DFT results

crystal, space group, system, functional, DOS within ~0.4 eV of E_F [states/eV per atom]
SnCdCu2STe3, "Cm, No. 8", "tellurium-site chlorine (site 2 of 2), on 1 of 12 sublattice sites", PBEsol, 0.307
Al5W, "P6322, No. 182", "tungsten-site tin, on 1 of 8 sublattice sites", HSE06, 0.256